Task: estimate the HSE12s result for Cd$_3$S$_2$Se in R3m, No. 160.
Answer: calculated direct band gap 1.798 eV and directionally averaged hole effective mass (harmonic mean) 0.393 m_e